DFT results

compound; space group; case; method; result; experiment
InAl4P5; Cm; -; HSE06 hybrid DFT; formation energy -0.65 eV/atom; -
SiO2; P21/c; biaxially strained by +1.5% in the (100) plane, cell otherwise fixed; r2SCAN meta-GGA; calculated band gap 6.27 eV; unstrained SiO2 (phase not stated): band gap = 9.0 eV (300 K)